Simulation summary

Compound	Case	Method	Remark	Harmonic free energy of adsorption at 10 Pa and 200 °C [eV]	Harmonic free energy of adsorption at 10 Pa and 300 °C [eV]	Harmonic free energy of adsorption at 10 Pa and 400 °C [eV]
CpH adsorbed on Ni/Si-terminated NiSi(010) (axes b < a < c)	-	RPBE//rev-vdW-DF2	the same calculation in rev-vdW-DF2 missed its lab check on binding energies	0.41	0.70	0.99
RuO₃_ads on ruthenium (10-11)	-	optB88-vdW//rev-vdW-DF2	the same calculation in rev-vdW-DF2 missed its lab check on binding energies	-4.12	-3.82	-3.53
H2 adsorbed on Si-terminated tetragonal MoSi2(112)	-	r2SCAN+rVV10//rev-vdW-DF2	the same calculation in rev-vdW-DF2 missed its lab check on binding energies	0.64	0.77	0.90
SiBr(CH₃)₃_ads on molybdenum (110)	-	rev-vdW-DF2	this method missed its lab check on binding energies	0.37	0.61	0.85
CH₃CH₂CH₂CH₃_ads on cobalt (0001)	-	optB88-vdW//rev-vdW-DF2	the same calculation in rev-vdW-DF2 missed its lab check on binding energies	0.56	0.79	1.01
Al(N(CH3)2)2(CH3) adsorbed on Al-terminated γ-TiAl(110)	-	r2SCAN+rVV10//rev-vdW-DF2	the same calculation in rev-vdW-DF2 missed its lab check on binding energies; the slab's lower magnetic state isn't used	-1.21	-0.87	-0.54
Rh(C₂H₄)₂(acac) adsorbed on the Rh(211) surface	acac: acetylacetonate	rev-vdW-DF2	this method missed its lab check on binding energies	-1.29	-0.97	-0.65
AlCpCl2 adsorbed on Al/Co-terminated CoAl(110)	-	optB88-vdW//rev-vdW-DF2	the same calculation in rev-vdW-DF2 missed its lab check on binding energies	-1.55	-1.24	-0.94
SiFI3 adsorbed on Si-terminated C54-TiSi2(111)	-	r2SCAN+rVV10//rev-vdW-DF2	the same calculation in rev-vdW-DF2 missed its lab check on binding energies	0.72	0.98	1.24
HBr adsorbed on the nitrogen-terminated (10-11) face of epsilon-phase TaN	-	RPBE//rev-vdW-DF2	the same calculation in rev-vdW-DF2 missed its lab check on binding energies	0.75	0.97	1.18
CH2CCHCCH adsorbed on Al-terminated θ-CuAl2(001)	-	optB88-vdW//rev-vdW-DF2	the same calculation in rev-vdW-DF2 missed its lab check on binding energies	-1.94	-1.62	-1.29
CH₃CH₂CH₂CH₃ surface species on a CoSi₂(111) slab with silicon termination	-	optB88-vdW//rev-vdW-DF2	the same calculation in rev-vdW-DF2 missed its lab check on binding energies	0.67	0.89	1.12
Hdmap adsorbed on Ni(111)	Hdmap: 1-dimethylamino-2-propanol	optB88-vdW//rev-vdW-DF2	the same calculation in rev-vdW-DF2 missed its lab check on binding energies	0.11	0.39	0.66
SiBr₂I₂ adsorbed on the Si-terminated HfSi(210) surface (b < c < a)	-	r2SCAN+rVV10//rev-vdW-DF2	the same calculation in rev-vdW-DF2 missed its lab check on binding energies; an adsorbate has partly split; some starts fell apart, so it may be short-lived	-1.73	-1.47	-1.22
SiH₂F₂ on Ni-terminated δ-Ni₂Si(100), axes b < a < c	-	rev-vdW-DF2	this method missed its lab check on binding energies	-0.55	-0.30	-0.05
adsorbed C₂H₄ on Si-terminated tetragonal WSi₂(112)	-	rev-vdW-DF2	this method missed its lab check on binding energies	-0.11	0.15	0.40
atomic Cl adsorbed on Mo/N-terminated β-Mo2N(001)	-	optB88-vdW//rev-vdW-DF2	the same calculation in rev-vdW-DF2 missed its lab check on binding energies	-3.23	-3.03	-2.83